Simulation summary

| crystal | space group | system | functional | remark | result |
|---|---|---|---|---|---|
| HfCpNCl adsorbed on Hf/N-terminated HfN(100) | - | - | rev-vdW-DF2 | - | net Bader charge on the adsorbate -0.85 e; work function change on adsorption (one adsorbate per 1.03 nm²) 0.41 eV; highest harmonic wavenumber of the adsorbate 3157 cm-1 |
| gas-phase DEA channel W(PF3)4 + e⁻ → W(PF3)3 + PF3⁻ | - | - | ωB97M-V//ωB97X-D3(BJ) | not checked against measurements | thermochemical threshold energy at 0 K 2.13 eV |
| (Sc, P):HfO2, antipolar orthorhombic Pbca, Sc/(all cations) = 3.12%, P/(all cations) = 3.12% | - | relaxed lattice parameters and positions (zero stress), one Hf30ScPO64 SQS, no configurational averaging | GGA-PBEsol | not checked against measurements | energy relative to the polar Pca21 phase -4.2 meV per formula unit |
| gaseous SiH(NHMe) | - | name: hydrido(methylamido)silicon | G0W0@ωB97X-D3(BJ)//ωB97X-D3(BJ) | - | binding energy of occupied level 1 (counted from the highest, with levels of like energy grouped) 8.8 eV; binding energy of occupied level 2 (counted from the highest, with levels of like energy grouped) 10.2 eV; binding energy of occupied level 3 (counted from the highest, with levels of like energy grouped) 12.5 eV; binding energy of occupied level 4 (counted from the highest, with levels of like energy grouped) 14.2 eV; binding energy of occupied level 5 (counted from the highest, with levels of like energy grouped) 15.4 eV; binding energy of occupied level 6 (counted from the highest, with levels of like energy grouped) 16.1 eV |
| clean 4H-SiC (11-20) | - | surface C atom (bonded to H and 3 Si; level with the adsorbate-free surface's top heavy atom) beside reacted HCl (split into Cl (on Si) and H (on C)), surface coverage 0.93 nm⁻² | PBEsol ΔSCF on r2SCAN+rVV10 geometries | other products may be lower | core-level C 1s binding energy (from the vacuum level of the adsorbate-free surface, calibrated to one measured line) 288.97 eV; core-level C 1s binding-energy shift (relative to the substrate's own line) 0.87 eV |
| reaction cyclo[CH(SiI3)CHCHCHCH]* → (Cp)* + SiI3* on Si-terminated ZrSi2(021) (axes c < a < b) | - | - | r2SCAN+rVV10//rev-vdW-DF2 | the same calculation in rev-vdW-DF2 missed its lab check | activation barrier from the adsorbed reactant 1.38 eV; energy of the transition state relative to the gas-phase reactant -0.49 eV |
| θ-Al2O3 | - | Ga_Al-Hf_Al associate, charge 0, spin 1/2, on the Al site with 4 O at a mean 1.77 Å and the Al site with 6 O at a mean 1.93 Å, about C1 symmetry, nucleus: Al with 6 O at 1.80 to 2.01 Å, 4.42 Å from the atom with the most spin | PBEsol on HSE06 geometries | this charge is never the stable one | quadrupole coupling eQVzz/h of ²⁷Al -6.71 MHz; net spin on the atom (in its Voronoi cell) 0.009 electrons |
| amorphous oxide with a metal composition of In:Ga:Zn = 10:1:1 | - | H atom (neighbours In at 1.79 Å (which has 4 O); nearest O at 2.51 and 2.52 Å) at interstitial H (charge -1; as H on metal; nearest metals In at 1.8 Å, Ga at 2.3 Å, In at 2.9 Å, In at 2.9 Å and In at 3.7 Å) | LAK on r2SCAN geometries | such values missed their lab check, which had only other elements; a learned potential made the glass; usually not the lowest form at this charge | quadrupole coupling C_Q of ²H 0.057 MHz; field-gradient asymmetry η 0.11 |
| splitting of surface-bound TaCl5 into adsorbed TaCl4 and one chlorine adatom on the silicon-terminated (10-12) face of TaSi2 precovered with 13.8 hydrogen atoms per square nanometer | - | surface cell area 1.53 nm² | harmonic transition-state theory on r2SCAN+rVV10//rev-vdW-DF2 | the same calculation in rev-vdW-DF2 missed its lab check on clean surfaces' barriers; the surface itself rearranges; may be too fast, as any rise to the separated fragments isn't counted | log10 of the forward rate constant in s⁻¹ (200 °C) 1.2; log10 of the forward rate constant in s⁻¹ (300 °C) 3.1; log10 of the forward rate constant in s⁻¹ (400 °C) 4.4 |
| amorphous In-Ga-Zn oxide (In:Ga:Zn = 3:2:1) | - | O atom (neighbours Ga at 1.90 Å (which has 5 O), Zn at 1.99 Å (5 O), In at 2.10 Å (6 O); 2.47 Å from the defect) at an O vacancy (charge 0; the missing O was bonded to 1 In and 2 Ga; nearest metals Ga at 1.5 Å, Ga at 1.7 Å, In at 2.7 Å, Ga at 3.3 Å and Zn at 3.6 Å) | HSE06 ΔSCF on r2SCAN geometries | not checked against measurements; a learned potential made the glass | core-level O 1s binding-energy shift (relative to its element's mean in the defect-free film) -0.22 eV |
| amorphous In-Ga-Zn oxide (In:Ga:Zn = 2:3:1) | - | O atom (bonded to 2 In and 1 Ga at 1.88 to 2.14 Å), defect-free, quenched sample 5 | r2SCAN with semicore states | such values missed their lab check; a learned potential made the glass | quadrupole coupling C_Q of ¹⁷O 5.27 MHz |
| amorphous Ga-Zn oxide (Ga:Zn = 1:5) | - | O atom (bonded to 4 Zn at 1.97 to 1.98 Å), defect-free, quenched sample 7 | r2SCAN with semicore states | such values missed their lab check; a learned potential made the glass | quadrupole coupling C_Q of ¹⁷O -1.77 MHz |
| amorphous SiO2 with a surface OH density of 4.1 nm⁻² | - | band of the Si-O stretch of OH bonded to Si (2 modes per cell) at the reacting site after the step O-H* + Si(nPr)(OMe)3 → O-Si(nPr)(OMe)2* + MeOH, cell area 1.5 nm² | GGA-PBEsol | not checked against measurements; one small patch, and a learned potential made the glass; another conformer than in r2SCAN+rVV10; the product may have lower forms; less sure, as it couples to atoms that were held | infrared intensity (per cell, field normal to the surface) 91 km/mol |
| Si4O5N2 on Si(001) | - | Si atom (bonded to 1 O at 1.65 Å, 2 N at 1.75 to 1.80 Å and 1 Si at 2.48 Å; 1.4 Å from the defect's centre; 3.8 Å into the amorphous Si4O5N2 from the interface) at an O vacancy (charge 0; 4.2 Å into the amorphous Si4O5N2 from the interface) in a stack | HSE | one small model of the interface | intrinsic-atomic-orbital (IAO) charge of Si (ground state) 1.23 e |
| monoclinic HfO2 | - | Ca_Hf-v_O associate, charge -1, spin 1/2, on the O site with 3 Hf at a mean 2.08 Å, about C1 symmetry, nucleus: O with 3 Hf at 2.04 to 2.18 Å, 3.73 Å from the atom with the most spin | PBEsol on HSE06 geometries | - | isotropic ¹⁷O hyperfine coupling a -7.40 MHz; axial ¹⁷O hyperfine coupling b (A∥ = a + 2b) -1.20 MHz; quadrupole coupling eQVzz/h of ¹⁷O 0.93 MHz; net spin on the atom (in its Voronoi cell) 0.033 electrons |
| isolated slab with 8 metal-atom layers built from bulk ferroelectric Pca21 ZrO2 in the (101) orientation | - | polar along c, peroxide formed by adding 1 O to each face of the 37 Å² cell | r2SCAN+rVV10 | not checked against measurements; it may have no barrier to the lower form; only metastable | mean cation Bader charge in cation layer 1 (counted from the polarization's positive face) 2.60 e; mean cation Bader charge in cation layer 2 (counted from the polarization's positive face) 2.67 e; mean cation Bader charge in cation layer 3 (counted from the polarization's positive face) 2.68 e; mean cation Bader charge in cation layer 4 (counted from the polarization's positive face) 2.68 e; mean cation Bader charge in cation layer 5 (counted from the polarization's positive face) 2.68 e; mean cation Bader charge in cation layer 6 (counted from the polarization's positive face) 2.69 e |
| Cu | Fm-3m | ordered alloy with Ti on 1 of 16 Cu sites, Cu15Ti (charge state 0, space group Im-3m) | GGA-PBEsol | - | mean lattice constant a (of the host's cell) 3.596 Å |
| N in-diffusion at Al/Ir-terminated IrAl(110) | - | 5.9 nitrogen adatoms per square nanometer (3 per cell), all left on the surface but the most weakly bound, which moves from its best buried site no deeper than 2.15 Å to its best site 2.15 to 4.3 Å deep | rev-vdW-DF2 | not checked against measurements; the layer reconstructs the surface, and other reconstructions may be lower | overall barrier (without zero-point energy) 2.26 eV; zero-point correction to the barrier 0.01 eV; rate prefactor (300 °C) 5.1e+12 s⁻¹ |
| cubic Rh | Fm-3m | cleavage through a sheet of interstitial F in the (111) plane, F areal density 4.0 nm⁻², i.e. 1 per 4 in-plane primitive cells, uncharged cell, interlayer spacing 2.19 Å at the cut | r²SCAN | r2SCAN probably overstates the clean faces' magnetism | traction (at a rigid opening of 2.2 Å) 2.07 GPa |
| clean InP(110) surface | - | reacted SiH2I2 (split into H2ISi (on In and P) and I (on In)), surface coverage 0.68 nm⁻² | r2SCAN on r2SCAN+rVV10 geometries | other products may be lower | shift of the vacuum level by the adsorbate (relative to the adsorbate-free surface) 0.12 eV |
| short-circuited Mo(110)/Pca2_1-HfO2(001)/Mo(110) heterostructure | - | 8 cation planes thick, bcc Mo strained to fit the film, abrupt single-domain model, polarization counted from cubic fluorite, polarized from bottom to top, with one O moved from the film's outermost layer into the electrode at the top interface, one per 79 Å², neutral cell | RPBE on r2SCAN+rVV10 geometries | the same calculation in r2SCAN+rVV10 missed its lab check | energy to move that O into the electrode 2.91 eV |
| Sc at the Σ13 (510)[001] symmetric tilt grain boundary in bcc Mo | - | substituting for Mo 3.0 Å from the boundary plane, one solute atom per 0.76 nm² | r²SCAN | this method missed its lab check | segregation energy from a substitutional site in bulk Mo (negative if bound) 0.28 eV |
| amorphous InGaZnO4 with a surface OH density of 6.9 nm⁻² | - | band of the Ga-O stretch of OH bonded to Ga (the lower in wavenumber of 2 such; one mode per cell) at the reacting site before the step O-GaMe2* + H2O → O-GaMe(OH)* + CH4 (earlier: GaMe3 binds at O-H and loses Me as CH4), cell area 1.2 nm² | rev-vdW-DF2 | one small patch, and a learned potential made the glass | mean length of the stretching bonds 1.837 Å |
| α-AlF3(01-12) with an added AlF3 monomer | - | ligand transfer F* + Si(CH3)3(NMe2) → NMe2* + SiF(CH3)3, which hands NMe2 to the added Al atom (originally bonded to 5 F), 1.92 nm² surface cell | ωB97M-V//r2SCAN+rVV10 | r2SCAN+rVV10 missed its lab check on barriers | activation barrier (from the adsorbed state) 1.38 eV; transition-state energy (relative to the separated reactants) -0.12 eV; reverse barrier (from the adsorbed state) 0.89 eV |
| Si(100)-(2×1):H,OH with one of each on every dimer and all OH along the same edge of the row | - | N atom (in C6H19AlN3; bonded to 2 C and Al; accepting an H bond from O) of reacted Al(NMe2)3 (turned into C6H19AlN3 (with H from the slab, on O)), surface coverage 0.85 nm⁻² | HSE06 ΔSCF on r2SCAN+rVV10 geometries | not checked against measurements; the surface is metastable, as it has a lower form; other products may be lower | core-level N 1s binding-energy shift (relative to N bonded to 2 C and Al in gaseous Al(NMe2)3) -0.71 eV |
| wurtzite GaN | P63mc | Fe on Ga's site next to In on Ga's site, net spin 5 μB at charge 0 and 4 μB at charge -1, in a metastable form at charge -1 | HSE | such values missed their lab check | relaxation energy (charge 0, from the geometry of charge -1) 0.55 eV; Huang Rhys factor (charge 0, from the geometry of charge -1) 8.0; effective phonon energy (charge 0, along the 0/-1 configuration coordinate) 63 meV; relaxation energy (charge -1, from the geometry of charge 0) 0.53 eV; Huang Rhys factor (charge -1, from the geometry of charge 0) 8.0; effective phonon energy (charge -1, along the 0/-1 configuration coordinate) 59 meV |
| reaction Ir(C2H4)2(acac)* → Ir(C2H4)(acac)* + C2H4* on Ir(111) precovered with 7.4 O per nm² | - | 1.61 nm² cell, acac: acetylacetonate | optB88-vdW//rev-vdW-DF2 | the same calculation in rev-vdW-DF2 missed its lab check on clean surfaces' barriers; the clean surface's value is doubtful; it binds differently on the clean surface | energy of the transition state less that on the clean surface, both relative to the gas 1.36 eV |
| Si2H6* → SiH3SiH2* + H* on Si-precovered Co/Si-terminated CoSi(100) (13.7 Si/nm²) | - | surface cell area 1.17 nm² | rev-vdW-DF2 | not checked against measurements | reaction energy (each species adsorbed separately) -1.06 eV |
| wurtzite AlN | P63mc | Mg on Al's site next to Y on Al's site, charge +1, spin 1, about C1 symmetry, nucleus: Y with 5 N at 2.14 to 2.83 Å, part of the defect, 2.19 Å from the atom with the most spin | HSE | the isotropic part lacks core polarization | principal ⁸⁹Y hyperfine value (smallest in size) -3.62 MHz; principal ⁸⁹Y hyperfine value (middle in size) -3.87 MHz; principal ⁸⁹Y hyperfine value (largest in size) -25.5 MHz |
| second transition state in the aqueous cleavage of the Si-Si bond of Si(OH)3-Si(SiH3)(GeH3)2 (a cluster model of SiGe) by OH⁻ | - | 3 further explicit waters, etchant at 1 mol/L, associative path; at this point: Si-Si breaks | B3LYP-D4/C-PCM | - | Si-Si distance (bond to the leaving group) 2.761 Å; magnitude of the imaginary frequency 96 cm-1 |
| germanium-doped GaP (F-43m) with a dopant concentration of 3.9×10²⁰ atoms/cm³ (1.56% of the gallium replaced) | - | periodically repeated neutral dopants, lattice constants fixed at the undoped r2SCAN values, no SOC | r²SCAN | not checked against measurements; its carriers are neither clearly free nor bound | energy of the conduction valley at L relative to the band edge (undoped host) 0.184 eV; energy of the conduction valley at Γ relative to the band edge (undoped host) 0.486 eV |
| a-In-Zn-O (cation ratio In:Zn = 1:1) | - | O atom (bonded to 1 In and 3 Zn at 1.95 to 2.17 Å), sample 6, generated by quenching, no defect introduced | r2SCAN with semicore states | such values missed their lab check; a learned potential made the glass | quadrupole coupling C_Q of ¹⁷O 2.79 MHz |